## lone Co adatom at a step of Ni(100) whose edge runs along a close-packed row
RPBE results
remark: the same calculation in r2SCAN+rVV10 missed its lab check on metal adatoms
E_ads(step foot) relative to the gas-phase atom (negative = exothermic): -3.907 eV

## adsorbed Ni monomer at a type-B step (triangular microfacet) on Al(111)
DFT-PBEsol results
remark: the same calculation in r2SCAN+rVV10 missed its lab check on metal adatoms; the adatom is metastable, as it's lower once it enters or rearranges the surface
E_ads(step foot) relative to the gas-phase atom (negative = exothermic): -5.788 eV